Calculated properties

Task: estimate the r2SCAN result for Si_i in ordered In0.5Al0.5P [P-4m2, tetragonal] (remark: the spin is unsure; a lower state may be missing).
Answer: local magnetic moment on the Si atom in charge state -1, within its PAW sphere 0.02 Bohr magnetons

Q: What does r2SCAN give for Ce-substituted Pbca ZrO2 (antipolar orthorhombic), Ce/(all cations) = 12.5% (in-plane lattice fixed to the polar phase's (001) plane at 0% biaxial strain, most stable orientation of this phase, one Zr28Ce4O64 special quasirandom structure) (remark: not checked against measurements)?
A: The theoretical bandgap (counting any defect levels) is 2.38 eV.

Q: What does r²SCAN+rVV10 give for WS2 [P63/mmc] (2H polytype)?
A: The QTAIM atomic charge of S surrounded by 3 W is -0.71 e and the QTAIM atomic charge of W surrounded by 6 S is 1.42 e.

Q: What does HSE06 give for a nearest-neighbor C_O–C_O pair in HfO2 [Pca21, orthorhombic] (charge +1, spin 1/2, on the O site with 4 Hf at a mean 2.18 Å and the O site with 4 Hf at a mean 2.18 Å, about C1 symmetry, nucleus: O with 4 Hf at 2.11 to 2.33 Å, 3.48 Å from the atom with the most spin) (remark: the electron may be partly the host's own)?
A: The smallest-magnitude principal value of the ¹⁷O hyperfine tensor is -9.86 MHz, the intermediate-magnitude principal value of the ¹⁷O hyperfine tensor is -10.0 MHz, the principal component of A(¹⁷O) with the largest absolute value is -20.6 MHz and the core contribution to the ¹⁷O Fermi contact term is 2.61 MHz.